Simulation summary

Sr3YS4 (Cmmm) by r2SCAN+rVV10 => CIELAB lightness L* 29, CIE 1976 a* coordinate -1, CIELAB yellow-blue coordinate b* -16, C* 16
ZrScLa₂As₄ (#10) by DFT-r2SCAN => CIELAB lightness L* 70, CIE 1976 a* coordinate -2, CIELAB yellow-blue coordinate b* 3, C* 3
Nb₅Ta₇ (#65) by DFT-r2SCAN => CIELAB lightness L* 72, CIE 1976 a* coordinate 5, CIELAB yellow-blue coordinate b* -4, C* 6
ZnPtPdLa (#160) by DFT-r2SCAN => CIELAB lightness L* 74, CIE 1976 a* coordinate 12, CIELAB yellow-blue coordinate b* -3, C* 13